DFT results

Within r²SCAN+SOC, BaAsF (space group Cmcm, orthorhombic) (remark: doubtful) is found to have an electronic DOS in a window of about ±0.2 eV centered on the Fermi energy of 0.163 states/eV per atom.
Within AM05+U, rhombohedral copper scandium oxide is found to have an electronic DOS in a window of about ±0.2 eV centered on the Fermi energy of 0.837 states/eV per atom, a Fermi velocity averaged over the Fermi surface of 1.982 10⁵ m/s, a spin polarization ratio near the Fermi energy of -38.77 % and a maximum atom-resolved spin moment of 0.632 μ_B.
Within DFT-LDA, Ti₂Cu₃Ga intermetallic (space group P4/mmm, tetragonal) (on the lattice of Ti2Ru3Ga) (remark: doubtful) is found to have an electronic DOS in a window of about ±0.2 eV centered on the Fermi energy of 0.943 states/eV per atom.
Within OFR2, Mg3YCu4 (space group P4/mmm) is found to have an electronic DOS in a window of about ±0.2 eV centered on the Fermi energy of 0.479 states/eV per atom.
Within DFT (r2SCAN), AgCu₅ intermetallic (space group P4/mmm, tetragonal) (at 10 GPa) is found to have an electronic DOS in a window of about ±0.2 eV centered on the Fermi energy of 0.277 states/eV per atom.
Within OFR2, YZrInGa intermetallic (space group P4mm, tetragonal) is found to have an electronic DOS in a window of about ±0.2 eV centered on the Fermi energy of 0.861 states/eV per atom.
NbAuAl₂ intermetallic (space group P4/mmm, tetragonal) was studied in DFT-LDA, where its electronic DOS in a window of about ±0.2 eV centered on the Fermi energy equals 0.368 states/eV per atom and its Fermi velocity averaged over the Fermi surface equals 5.054 10⁵ m/s.
Within SOGGA11, MgPdNiIn intermetallic (space group F4̄3m, cubic) is found to have an electronic DOS in a window of about ±0.2 eV centered on the Fermi energy of 0.550 states/eV per atom and a Fermi velocity averaged over the Fermi surface of 6.534 10⁵ m/s.
CuAg intermetallic (space group Fd3̄m, cubic) was studied in HSE12 (remark: doubtful), where its electronic DOS in a window of about ±0.2 eV centered on the Fermi energy equals 0.242 states/eV per atom.
NbRuIrCo intermetallic (space group Pmmm, orthorhombic) (at 6 GPa) was studied in HISS, where its electronic DOS in a window of about ±0.2 eV centered on the Fermi energy equals 0.399 states/eV per atom and its Fermi velocity averaged over the Fermi surface equals 6.710 10⁵ m/s.
Within DFT (r2SCAN), Ti₃Ir₂NiZnAl₂ (space group Amm2, orthorhombic) is found to have an electronic DOS in a window of about ±0.2 eV centered on the Fermi energy of 0.537 states/eV per atom.
Within mBEEF, TaZnAl₂ intermetallic (space group I4̄m2, tetragonal) (on the lattice of WZnAl2) is found to have an electronic DOS in a window of about ±0.2 eV centered on the Fermi energy of 0.338 states/eV per atom and a Fermi velocity averaged over the Fermi surface of 5.482 10⁵ m/s.
Within rVV10, ReMoS₃Te (space group P3m1, trigonal) (at 6 GPa) is found to have an electronic DOS in a window of about ±0.2 eV centered on the Fermi energy of 0.361 states/eV per atom.
Within DFT (PBEsol), TiPdIn (space group Cmcm) (on the lattice of HfPdIn) is found to have an electronic DOS in a window of about ±0.2 eV centered on the Fermi energy of 0.919 states/eV per atom, a spin polarization ratio near the Fermi energy of -2.41 %, a maximum atom-resolved spin moment of 0.124 μ_B, an isotropically averaged Drude plasma energy of 3.053 eV and an orientationally averaged ρλ figure of merit of 15.38 10⁻¹⁶ Ω m².
CaNi₃ intermetallic (space group R3̄m, rhombohedral) was studied in DFT (r2SCAN), where its electronic DOS in a window of about ±0.2 eV centered on the Fermi energy equals 0.890 states/eV per atom and its Fermi velocity averaged over the Fermi surface equals 3.051 10⁵ m/s.
Within DFT-LDA, VCu₂ intermetallic (space group Immm, orthorhombic) is found to have an electronic DOS in a window of about ±0.2 eV centered on the Fermi energy of 0.679 states/eV per atom and a Fermi velocity averaged over the Fermi surface of 2.586 10⁵ m/s.
NaPbSb (space group P4/nmm) was studied in DFT (r2SCAN), where its electronic DOS in a window of about ±0.2 eV centered on the Fermi energy equals 0.150 states/eV per atom.
TaVNi₆ intermetallic (space group Cmmm, orthorhombic) (+1% uniaxial strain along [100]) was studied in DFT-LDA, where its electronic DOS in a window of about ±0.2 eV centered on the Fermi energy equals 0.561 states/eV per atom.
Zr₃AlC₂N₂ (space group P3m1, trigonal) (on the lattice of Nb3AlC2N2) was studied in DFT (r2SCAN), where its electronic DOS in a window of about ±0.2 eV centered on the Fermi energy equals 0.429 states/eV per atom.
Within BLYP, In₄GaAsSb₄ (space group R3m, rhombohedral) (at 4.5 GPa) is found to have an electronic DOS in a window of about ±0.2 eV centered on the Fermi energy of 0.041 states/eV per atom.
Ta₃WSi₂ (tantalum tungsten silicide) (space group Fmm2, orthorhombic) was studied in DFT (PBEsol), where its electronic DOS in a window of about ±0.2 eV centered on the Fermi energy equals 0.733 states/eV per atom, its isotropically averaged Drude plasma energy equals 3.977 eV and its orientationally averaged ρλ figure of merit equals 12.47 10⁻¹⁶ Ω m².
ZrSnSe4 (space group P2/m) was studied in rVV10, where its electronic DOS in a window of about ±0.2 eV centered on the Fermi energy equals 0.296 states/eV per atom, its Hill shear modulus equals 14.32 GPa, its E_Hill equals 37.77 GPa and its Poisson's ratio (Voigt–Reuss–Hill average) equals 0.319.
TaSnSe₂ (tantalum tin selenide) (space group P6̄m2, hexagonal) was studied in DFT-LDA, where its electronic DOS in a window of about ±0.2 eV centered on the Fermi energy equals 0.355 states/eV per atom and its Fermi velocity averaged over the Fermi surface equals 5.237 10⁵ m/s.
Within DFT (r2SCAN), CoPt₂Ni intermetallic (space group P2/m, monoclinic) is found to have an electronic DOS in a window of about ±0.2 eV centered on the Fermi energy of 0.576 states/eV per atom, a Fermi velocity averaged over the Fermi surface of 4.677 10⁵ m/s, a spin polarization ratio near the Fermi energy of -41.82 % and a maximum atom-resolved spin moment of 2.112 μ_B.